formula, symmetry, case, functional, result
Cd5Zn3Se8, Cm, -, PBE, volume 27.3 Å³ per atom
Hf2CoNi2Si4, Imm2, -, SCAN, calculated band gap 0.00 eV
Ge5Si, P-3m1, -, r2SCAN, volume 22.3 Å³ per atom
Ru2GeSi, P4/mmm, (110) in-plane biaxial strain of -1%, PBE, volume 13.3 Å³ per atom